At the DFT-r2SCAN level, an In atom (with a share of the trapped electrons; neighbours O at 2.06, 2.22, 2.23 and 2.37 Å; nearest metal In at 2.93 Å; 1.95 Å from the defect) at an O vacancy holding one H (charge -1; as H on metal; the missing O was bonded to 3 In; nearest metals In at 1.7 Å, In at 1.9 Å, In at 2.3 Å, Zn at 3.0 Å and In at 3.8 Å) in In-Zn-O in the amorphous phase (In:Zn at. ratio 5:1) (remark: a learned potential made the glass; it may ionize in a larger cell; metals trap two of the electrons, and in HSE06 such forms are almost never as stable as charge +1) shows a gain ΔNs in sphere-integrated s-state occupation, referenced to the same atom in the defect-free system of 0.11.
According to DFT-r2SCAN, interstitial O near the interface of amorphous HfO2 on amorphous Al2O3 (0.9 Å into the amorphous HfO2 from interface 1, bonded to 1 Hf + 1 O at charge +2, bonded to 2 Al + 1 Hf at charge -2, Fermi level at the VBM of amorphous HfO2, against O2 molecules) (remark: one site in one model; not converged with the cell's size; its depth differs with its charge; not checked against measurements) has a defect formation energy in charge state -1 of 1.88 eV and a defect formation energy in charge state -2 of 2.48 eV.
According to r2SCAN on HSE06 geometries, F on O's site next to Mg on Ga's site in beta-Ga2O3 (C2/m) (charge +1, spin 1/2, on the O site with 3 Ga at a mean 1.91 Å and the Ga site with 6 O at a mean 2.00 Å, about C1 symmetry, nucleus: Ga with 4 O at 1.80 to 1.92 Å, 1.92 Å from the atom with the most spin) (remark: the isotropic part lacks core polarization; in a test radical the isotropic part was over 25% off the all-electron value) has an A_iso(⁶⁹Ga) of -76.7 MHz and an axial hyperfine coupling constant b of ⁶⁹Ga (with A∥ = a + 2b) of 2.00 MHz.
At the r2SCAN+rVV10 level, polar orthorhombic (Pca21) Hf0.75Zr0.25O2 with Ge on 6.25% of the cation sites (stress-free, one quasi-random Hf23Zr7Ge2O64 cell, uniform polarization reversal with oxygen crossing the cation planes, through Pbcm) shows a volume per cation site at the transition state of 32.15 Å3 and a calculated band-gap energy (at the transition state) of 4.2 eV.
At the transition-state theory on r2SCAN+rVV10 level, the reaction AsH2C(CH3)3(g) → AsHC(CH3)3* + H* (dissociative adsorption; AsHC(CH3)3 goes to the In atom and H to the P atom) at two bonded surface atoms (bare In and bare P) on clean InP(111)A-2×2 (1.80 nm² cell) (remark: this method missed its lab check on barriers) shows a log10 of the rate coefficient in s⁻¹ for crossing the barrier out of the adsorbed state at 400 °C of 6.5, a log10 of the rate coefficient in s⁻¹ for crossing the barrier out of the adsorbed state at 550 °C of 7.6 and a log10 of the rate coefficient in s⁻¹ for crossing the barrier out of the adsorbed state at 700 °C of 8.4.
According to r2SCAN+rVV10, a Br atom (bonded to Si of the surface) of reacted TiBr4 (split into Br3Ti (on Ni and Si) and Br (on Si)) on clean NiSi(010) (Pnma setting, b the shortest axis) (θ = 0.89 nm⁻²) (remark: the thin slab distorts; the surface is metastable, as it has a lower form; other products may be lower) has an adsorbate–substrate bond distance d(Br–Si) of 2.27 angstrom and a vertical offset Δz from the highest non-H atom of the pre-adsorption surface of 2.2 angstrom.
According to HSE06 on r2SCAN geometries, N replacing Si at a full screw dislocation in SiC (F-43m) (Burgers vector 1/2⟨110⟩, line along ⟨110⟩, core structure: glide set, reconstructed with a double period, one defect per 12.3 Å of line) (remark: the same calculation in r2SCAN missed its lab check in Si; the core shifts or is rebuilt, so it depends on the defects' spacing) has a defect–dislocation interaction energy at defect charge q = +1, with attraction counted as positive of 2.59 eV and a defect–dislocation interaction energy at defect charge q = 0, with attraction counted as positive of 2.74 eV.
According to DFT-r2SCAN, Si on Al's site next to Si on Al's site in α-Al2O3 (R-3c) (in its lowest form at each charge) (remark: the pair may not be bound; not checked against measurements) has a min eig(Pij), elastic dipole tensor, q = +2, EF − E_VBM = 0 (positive for expansion) of -12.7 eV, an intermediate principal double-force moment of the defect (elastic dipole, positive = expansive), charge +2, Fermi level at the top of the valence band of -12.5 eV and a largest eigenvalue of the defect force-dipole tensor at charge +2, with the Fermi level at the valence band edge (positive when the defect expands the lattice) of 5.0 eV.
At the PBE0-D3(BJ)/SMD//B3LYP-D4 level, the aqueous cleavage of the Ti-O bond of Ti(OH)F2-OTi(OH)3 (a cluster model of TiO2) by F⁻ (3 further explicit waters, etchant at 1 mol/L, an alternative to the lowest path found, a path on which the metal first binds the new group) (remark: this method missed its lab check; rough, as a constrained structure stands in for a saddle; the metal has fewer neighbors than in many solids, so may react far more easily than its film; the metal may hold too few waters; ωB97M-V's barriers on metals are below measured ones; forms with a further bridge, which can be much lower, were left out) shows an effective activation Gibbs energy at 25 °C (maximum rise above the lowest preceding minimum, reactants included) of 58.3 kJ mol⁻¹.
At the DFT-r2SCAN level, an O atom (bonded to 1 In, 1 Ga and 2 Zn; 3.02 Å from the defect) at an O vacancy (charge +2; the missing O was bonded to 2 In and 1 Zn; nearest metals In at 2.3 Å, In at 2.5 Å, Zn at 2.8 Å, Ga at 2.9 Å and Ga at 3.0 Å) in amorphous mixed oxide of indium, gallium and zinc in the atomic proportions 2:1:3 (remark: such values missed their lab check; a learned potential made the glass) shows a ¹⁷O quadrupolar coupling constant C_Q of 1.68 MHz and an electric field gradient asymmetry parameter of 0.77.
According to optB88-vdW//rev-vdW-DF2, the reaction Hf(NH2)CpCl2* → HfCpCl2* + NH2* on Hf/N-terminated HfN(100) (remark: the same calculation in rev-vdW-DF2 missed its lab check) has an Ea from the adsorbed reactant of 0.86 eV.
At the PBEsol on HSE06 geometries level, a defect pair of Cu on the Zn site and Li at an interstitial site in ZnO (charge +1, spin 1/2, about C1 symmetry, nucleus: Zn with 4 O at 1.90 to 2.03 Å and 1 Li at 2.42 Å, 3.49 Å from the atom with the most spin) (remark: the isotropic part lacks core polarization) shows an a_iso(⁶⁷Zn) of -3.73 MHz and a ⁶⁷Zn dipolar hyperfine coupling T (A∥ = a_iso + 2T) of -0.41 MHz.
At the RPBE-D3//r2SCAN+rVV10 level, adsorption system of WCl₅ on hydroxylated Y₂O₃(111) (bixbyite), 3.1 bridging OH nm^-2 (coverage 0.52 per nm², reacted: split into WCl4 (on O and Y) and Cl (on Y), 1 W-Cl bond opened) (remark: not checked against measurements; other products may be lower) shows an adsorption energy with surface reaction, referenced to the gas-phase molecule (exothermic negative) of -4.44 eV.
At the RPBE on r2SCAN geometries level, Fe migration by the vacancy mechanism in Ti2N (P42/mnm) (on Ti's site, paired with a vacancy of Ti) (remark: not checked against measurements; activation energies built on it missed their lab check) shows a migration energy in the (001) plane of 2.21 eV, an upper limit on the migration energy for diffusion in all three dimensions of 2.22 eV and a maximum saddle-point energy of the dopant-moving jumps, with the lowest dopant–vacancy pair as zero of 1.70 eV.
At the r2SCAN+rVV10//rev-vdW-DF2 level, the elementary step AlH(CH₃)₂* → Al(CH₃)₂* + H* on the Al/Ni-terminated NiAl(110) surface precovered by 2.4 acac nm⁻² (1.64 nm² cell, acac: acetylacetonate) (remark: the same calculation in rev-vdW-DF2 missed its lab check on clean surfaces' barriers; the layer rearranges into a lower form than its reference) shows a reverse activation energy relative to the separately adsorbed products of 0.63 eV.
According to r2SCAN+rVV10, Br-adsorbed Rh(100) (θ = 13.9 Br/nm², initially adsorbate-free surface) (simulation cell with a 1.15 nm² cross-section parallel to the surface) (remark: a rebuilt layer, which a real surface needn't reach; its electronic state is in doubt) has a number of cleaved back bonds in the supercell of 32.
According to DD-PBE0 on HSE06 geometries, F on O's site next to Ti on Hf's site in HfO2 (Pca21) (charge -1, spin 1, on the O site with 3 Hf at a mean 2.10 Å, about C1 symmetry, nucleus: Hf with 7 O at 2.06 to 2.23 Å, 3.32 Å from the atom with the most spin) (remark: hardly checked against measurements for such a metal; the electron may be partly the host's own; the isotropic part lacks core polarization) has an isotropic hyperfine coupling constant of ¹⁷⁷Hf of 3.56 MHz and a ¹⁷⁷Hf dipolar HFC A_dip (A∥ = A_iso + 2A_dip) of -0.15 MHz.
At the HISS level, interstitial oxygen near the interface between amorphous Al₂O₃ and the underlying amorphous In₃GaZn₂O₈ (7.3 Å into the amorphous In₃GaZn₂O₈ layer from interface #2, charge-+2 geometry bonded to 1 In + 1 O + 1 Zn, charge--2 geometry bonded to 2 In + 2 Zn) (remark: one site in one model; shallow levels aren't counted) shows a preferred charge state for a Fermi level at the valence band top of amorphous In₃GaZn₂O₈ of 2 e and a stable charge state with the Fermi level at the conduction band minimum of a-In₃GaZn₂O₈ of -2 e.
At the r2SCAN+rVV10 level, a shorted capacitor of polar (Pca21) ZrO2 (001) between Ti-ended TiN(111) electrodes (8 cation planes thick, rock-salt TiN strained to fit the film, abrupt single-domain model, polarization counted from cubic fluorite, with 1/2 O added for each outermost cation at its top interface, polarized away from the top interface, planes counted from the interface that the polarization points away from) (remark: not checked against measurements) shows a cation ⟨q_Bader⟩ in cation layer 1 of 2.50 e, a cation ⟨q_Bader⟩ in cation layer 2 of 2.68 e, a cation ⟨q_Bader⟩ in cation layer 3 of 2.68 e, a cation ⟨q_Bader⟩ in cation layer 4 of 2.68 e, a cation ⟨q_Bader⟩ in cation layer 5 of 2.68 e and a cation ⟨q_Bader⟩ in cation layer 6 of 2.66 e.
According to PBEsol ΔSCF on r2SCAN geometries, N on O's site next to interstitial H in α-quartz GeO2 (P3121) (charge 0, atom: O with 2 Ge at 1.76 to 1.77 Å, 2.2 Å from the defect) (remark: such values missed their lab check) has an EB(O 1s) − EB(O 1s, perfect crystal) of 0.14 eV.
At the DFT (LDA) level, a bilayer of SnSSe (S-Sn-Se from the bottom) on ZrS2 sliding from AbC AcB to AbC BaC stacking (sites lettered from the bottom, anions in capitals, strained to a common lattice) (remark: not checked against measurements; the LDA lacks long-range dispersion) shows an Eb in AbC AcB stacking of 11.60 meV Å⁻².
At the RPBE level, a single F adatom on Ir(110) (remark: the same calculation in r2SCAN+rVV10 missed its lab check on barriers) shows a lowest hopping diffusion barrier of 0.266 eV and an Ed (hopping, second easiest direction) of 0.365 eV.
At the ωB97M-V/C-PCM//B3LYP-D4 level, Si–O scission in Si(OH)₃-OH by H₂PO₄⁻(aq) (microsolvated by 3 extra waters, 1 mol/L etchant, associative route) (remark: this method missed its lab check) shows a free energy of the Si–O bond-forming transition state TS1 relative to the isolated reactants at 25 °C of 31.3 kJ mol⁻¹, a ΔG(INT1, adduct) at 25 °C relative to separated reactants of 25.4 kJ mol⁻¹, a Gibbs free energy of TS2 (2 H transfers) relative to the separated reactants at 25 °C of 56.7 kJ mol⁻¹, a ΔG(separated reactants → adduct Int2) at 25 °C of 52.3 kJ mol⁻¹ and a Gibbs free energy change for forming the third intermediate (adduct) from the isolated reactants at 25 °C of 43.4 kJ mol⁻¹.
At the PBE0-D3(BJ) on r2SCAN+rVV10 geometries level, the reaction Nb-O + HBr → Nb-Br + H-O of one molecule with one Nb-O bond in amorphous phase of Nb₂O₅ (for one representative 1.91 Å Nb–O bond, attacked Nb coordinated by 5 O, leaving O by 2 Nb, Nb–O–Nb angle 151°) (remark: the same calculation in r2SCAN+rVV10 missed its lab check on reaction energies; a learned potential made the glass; other bonds change too; the search is unsure in glasses with a metal; the molecule splits at another bond first; the attacked bond doesn't fully break) shows an E(product) − E(empty glass) − E(free molecule) of 0.18 eV.